First-principles data

At the DFT-r2SCAN level, Al2Mo3O12 (R-3) (window: 700 1400) shows a dominant Raman peak position (700–1400 cm⁻¹ window) of 1012 1/cm, a Raman efficiency of the most intense line between 700 and 1400 cm⁻¹ of 172.0 10⁻⁹ per cm and steradian, a total Raman scattering efficiency in the 700–1400 cm⁻¹ range (excluding LO modes) of 302.4 10⁻⁹ per cm and steradian, an integrated intensity of the strongest Raman peak between 700 and 1400 cm⁻¹ relative to the whole spectrum of 29 % and a frequency of the highest optical mode at q = 0 neglecting LO–TO splitting of 1044 1/cm.
According to DFT-r2SCAN, bismuth iodate sulfate (No. 14) (window: 700 1400) has a dominant Raman peak position (700–1400 cm⁻¹ window) of 718 1/cm, a Raman efficiency of the most intense line between 700 and 1400 cm⁻¹ of 986.4 10⁻⁹ per cm and steradian, a total Raman scattering efficiency in the 700–1400 cm⁻¹ range (excluding LO modes) of 1776.4 10⁻⁹ per cm and steradian, an integrated intensity of the strongest Raman peak between 700 and 1400 cm⁻¹ relative to the whole spectrum of 29 % and a frequency of the highest optical mode at q = 0 neglecting LO–TO splitting of 1173 1/cm.